Calculated properties

amorphous Nb2O5, one N2 molecule; PBE0-D3(BJ) on r2SCAN+rVV10 geometries (remark: not checked against measurements; a learned potential made the glass; in some cells a lower path may be missing, or the energy may include a settling of the glass); median diffusion activation energy E_D (5 cells, maximum along the most favourable pathway through the glass, measured from the most stable site) 2.22 eV
NbAl3 in No. 139, Hf diffusion by exchange with a vacancy, on Al's site, paired with a vacancy of Al; optB86b-vdW on r2SCAN geometries (remark: the same calculation in r2SCAN missed its lab check; an upper bound); Q at fixed vacancy concentration 1.01 eV
Pca2₁ HfO2 with 12.5% Al on cation sites, compensated by vacancies on 3.12% of O sites, clamped to the polar phase's (111) plane at -2% biaxial strain, in its own lowest orientation, one quasi-random Hf28Al4O62 cell; DFT-PBEsol (remark: not checked against measurements; a more distorted form of the stress-free polar phase is lower); energy relative to the polar orthorhombic Pca2_1 film 0.0 meV per formula unit
GaMe3 adsorbed on Ge(100)-(2×1), with one SH and one H on each dimer, and every SH on the same side of the row, coverage 0.78 per nm², reacted: split into GaC2H7S (with SH from the surface, unbound) and CH3 (on Ge), 1 Ga-C bond opened; r2SCAN+rVV10 (remark: not checked against measurements; other products may be lower); energy of reactive adsorption from the gas phase, negative for exothermic adsorption -0.99 eV
the gas-phase dissociative ionization e⁻ + ScCl3(NMe3) → ScCl2(NMe3)⁺ + Cl + 2 e⁻; ωB97M-V//ωB97X-D3(BJ) (remark: not checked against measurements); 0 K thermochemical threshold energy 11.28 eV
unsupported 4-cation-layer slab model of the rutile (P42/mnm) GeO2 (110) surface, 2×1 cell, with 2 HCl taken up on each face per 36 Å² cell; r2SCAN+rVV10 (remark: not checked against measurements); surface energy (mean of both faces, relative to the crystal and free HCl at 0 K) 0.2 J/m²; relative energy (bulk P42/mnm rutile plus free HCl at 0 K taken as zero) 52.0 meV per cation; integral adsorption energy per HCl, starting from the uncovered film (negative for exothermic uptake) -1.382 eV
scission of a ring bond in cyclo[CCCHCCH(O)CH]*, yielding CHCCCHCCHO*, on Ir(100); r2SCAN+rVV10//rev-vdW-DF2 (remark: the same calculation in rev-vdW-DF2 missed its lab check); forward barrier E_a,fwd, referenced to the adsorbed reactant 0.67 eV
bare cubic TaN(100), distorted, surface Ta atom (bonded to 5 N, and to Cl of the adsorbate; 0.6 Å below the adsorbate-free surface's top heavy atom) beside the adsorbed product of the step MoO2Cl2 → MoO2Cl* + Cl*, coverage 0.65 per nm²; r2SCAN+rVV10 (remark: the thin slab distorts; the surface is metastable, as it has a lower form; the program warned about the relaxation's electronic state; the product may have lower forms); Ta-N bond length (min) 2.15 Å; largest bonded Ta–N distance 2.33 Å; length of the Ta-Cl bond to the adsorbed species 2.37 Å
gaseous B(OMe)3, name: trimethoxyborane; G0W0@ωB97X-D3(BJ)//ωB97X-D3(BJ) (remark: not checked against measurements); binding energy of the occupied level numbered 11 from the HOMO, degenerate sets counted once 22.7 eV; binding energy of the occupied level numbered 12 from the HOMO, degenerate sets counted once 31.3 eV; binding energy of the occupied level numbered 13 from the HOMO, degenerate sets counted once 32.5 eV
amorphous oxide with a metal composition of In:Ga:Zn = 3:2:1, O atom (bonded to 1 In and 2 Ga; 2.36 Å from the defect) at an O vacancy (charge +2; the missing O was bonded to 1 In and 2 Ga; nearest metals Ga at 1.7 Å, In at 2.4 Å, Ga at 2.9 Å, Ga at 3.0 Å and In at 3.4 Å); DFT-r2SCAN (remark: such values missed their lab check; a learned potential made the glass; includes a lasting rearrangement of the glass); ¹⁷O quadrupole coupling C_Q (eQV_zz/h) 4.93 MHz; EFG asymmetry parameter η 0.57
Ga3AlP4 in No. 215, K substitutional on Al, an ordered alloy; DFT-HSE06; ε(1−/2−) − E_v 1.24 eV; E_c − ε(1−/2−) 1.05 eV
gas-phase dissociative electron attachment e⁻ + LaCl2(OtBu) → LaCl(OtBu)⁻ + Cl; ωB97M-V//ωB97X-D3(BJ) (remark: not checked against measurements); 0 K thermochemical threshold energy 4.44 eV
wurtzite AlN in No. 186, Sc–H defect pair (Sc_Al–H_i), charge -1, atom: Al with 1 H at 1.78 Å and 4 N at 1.88 to 1.96 Å, 1.8 Å from the defect; HSE06 ΔSCF on r2SCAN geometries (remark: such values missed their lab check, which had only other elements); Al 2p core-level shift relative to the perfect crystal -0.74 eV
oxygen vacancy near the a-SiO2/a-InGaZnO4 interface (model 2), 1.2 Å into the amorphous InGaZnO4 from interface 1; DFT-HSE06 (remark: one site in one model; one charge is only metastable; the defect moves or rebonds away from this site; a lower state of another sort isn't counted; an unsure charge correction; a lower structure may be missing; this method missed its lab check); Fermi level above the amorphous InGaZnO4 VBM at which charge states +2 and +1 have equal formation energy 4.56 eV
amorphous In-Zn oxide (In:Zn = 1:3), O atom (bonded to 4 Zn at 1.91 to 2.01 Å), defect-free, quenched sample 7; r2SCAN with semicore states (remark: such values missed their lab check; a learned potential made the glass); ¹⁷O quadrupole coupling C_Q (eQV_zz/h) -2.04 MHz
ZnO(0001) (wurtzite, hydroxylated, 5.6 bridging OH/nm²), Hf atom (bonded to 4 Cl, and to O of the surface) of intact adsorbed HfCl4, coverage 0.92 per nm²; r2SCAN on r2SCAN+rVV10 geometries (remark: the slab has an unscreened polarization field; a bond of the surface opens); Bader charge on Hf in the ground state 2.38 e